Computed values

## ordered Ge0.25Si0.75 [Pmn21, No. 31], (010)-plane biaxial strain: +3%
GFN1-xTB (tight binding) results
energy relative to the unstrained cell: 19.30 meV/atom
mean in-plane stress, positive in tension: 4.330 GPa

## ordered PtTe0.5Se1.5 [P2/m, No. 10], (001)-plane biaxial strain: -1%
r²SCAN+D3(BJ) results
energy relative to the unstrained cell: 2.001 meV/atom
mean in-plane stress, positive in tension: -1.513 GPa